DFT results

Formula & Space group & Case & Functional & Remark & Result \\
\hline
D022 Pd3Ta & No. 139 & Re-on-Pd substitution (Re(Pd)) (site 2 of 2), 16.7% Re & r2SCAN+SOC & - & density of states within about 0.4 eV of the Fermi level 0.765 states/eV per atom \\
tetragonal yttrium iridium germanide (YIr4Ge6) & No. 121 & (100) facet, 9.9 Å film & DFT (PBEsol) & - & surface energy 1.95 J/m² \\
orthorhombic Ca4ZnCu5Al2 intermetallic & No. 38 & - & DFT (PBEsol) & - & calculated band gap 0.00 eV \\
KSmPdO3 & C2/m & (100) surface, 6.3 Å film & HSE06 hybrid DFT & - & largest spin moment on one atom 4.928 μB \\
(100)-oriented D023 Al3Zr surface & - & 10.0 Å film & DFT-LDA & - & density of states within about 0.2 eV of the Fermi level 0.418 states/eV per atom \\
Ba2OsHO6 & Cm & neutral O vacancy (site 5 of 5), 30-atom cell & HSEsol & not the ground state; doubtful & calculated widest gap near the Fermi level 0.361 eV \\
(100)-oriented orthorhombic ordered InP0.5As0.5 surface & No. 29 & 3.6 Å film & HSE06 hybrid DFT & - & ionization potential 5.82 eV \\
cubic cesium thallium manganese chloride (Cs2TlMnCl6) & No. 225 & - & HSE06 hybrid DFT & - & density of states within about 0.2 eV of the Fermi level 0.152 states/eV per atom; spin polarisation near the Fermi level 100 %; largest spin moment on one atom 4.160 μB \\
triclinic CsHO7S2 & No. 2 & - & HSE06 hybrid DFT & - & formation energy -1.47 eV per atom \\
CaNbSn & I4/mmm & - & vdW-DF2 & - & calculated band gap 0.00 eV \\
monoclinic Br2Cl2Mo & No. 12 & - & r2SCAN+rVV10 & - & bulk modulus 23 GPa \\
scheelite-type BaO4W & - & Ru-on-W substitution (Ru(W)), 1 in 4 & DD-RSH-CAM & doubtful & calculated widest gap near the Fermi level 5.166 eV \\
CsAgCdTe2 & I-4m2 & Zn substituting for Cd, 1 in 5 & HSE06 hybrid DFT & doubtful: it includes the strain energy of another functional's geometry & substitution energy 0.11 eV \\
PdIn intermetallic & - & (001) film, about 10 Å thick & r2SCAN meta-GGA & - & work function 4.35 eV \\
(110)-oriented orthorhombic PbS2SeSn2 surface & No. 36 & 5.7 Å film & DFT (PBEsol) & - & electron affinity 3.25 eV \\
tetragonal titanium niobium boride (TiNb2B2) & No. 127 & - & DFT (PBEsol) & - & bulk modulus 234 GPa \\